| compound | space group | system | method | result |
|---|---|---|---|---|
| MoSTe | Cm | -3% uniaxial strain along [010] | r²SCAN+D3(BJ) | distance from Mo to its farthest first-shell neighbor 2.736 Å; average lateral strain 0.628 % |
| orthorhombic ordered Mo0.5W0.5Ge2 | #65 | 9 GPa | r²SCAN | distance from Mo to its farthest first-shell neighbor 2.719 Å; volume change -4.340 % |
| monoclinic molybdenum diarsenide | #12 | 5 GPa | r²SCAN | distance from Mo to its farthest first-shell neighbor 3.283 Å; volume change -3.088 % |
| orthorhombic MoPt2 | #71 | +1.6% (100) biaxial strain | r²SCAN | distance from Mo to its farthest first-shell neighbor 2.845 Å; out-of-plane strain ε_⊥ for the (100) orientation -1.069 % |
| monoclinic hafnium molybdate | #15 | -3% strain applied along the [100] axis | HSE06 | distance from Mo to its farthest first-shell neighbor 2.003 Å; average lateral strain 1.722 % |
| orthorhombic HfMoGe | #62 | -1% (010) biaxial strain | r²SCAN | distance from Mo to its farthest first-shell neighbor 2.739 Å; out-of-plane strain ε_⊥ for the (010) orientation 1.199 % |
| orthorhombic ordered Mo0.25W0.75 | #71 | -2% (010) biaxial strain | r²SCAN | distance from Mo to its farthest first-shell neighbor 2.752 Å; out-of-plane strain ε_⊥ for the (010) orientation 1.595 % |
| InMoO4F | C2/m | at 3 GPa | r²SCAN | distance from Mo to its farthest first-shell neighbor 1.760 Å; volume change -12.84 % |